{"formula": "Fe2Ni5Al", "sg": "#139", "xc": "r2SCAN meta-GGA", "r2SCAN saturation magnetization μ_0M_s [T]": 1.03}
{"formula": "SrFe4Sb12", "sg": "Im-3", "xc": "r2SCAN meta-GGA", "r2SCAN saturation magnetization μ_0M_s [T]": 0.00}